Calculated properties

Rb2Pt(OH)6 [R-3] / r2SCAN shifted to the HSE06 gap / E_onset (direct absorption, α = 1/μm) 4.80 eV / calculated absorption threshold measured from the band-gap energy 0.54 eV / E_onset (direct absorption, α = 10/μm) 6.09 eV / α_dir(589 nm) 0.00 per μm / ideal solar cell efficiency for a 0.5 μm thick absorber with direct absorption only 0.0 %
CsAc(CO3)2 [C2/c] / r2SCAN shifted to the HSE06 gap / E_onset (direct absorption, α = 1/μm) 7.02 eV / calculated absorption threshold measured from the band-gap energy 0.60 eV / E_onset (direct absorption, α = 10/μm) 7.74 eV / α_dir(589 nm) 0.00 per μm / ideal solar cell efficiency for a 0.5 μm thick absorber with direct absorption only 0.0 %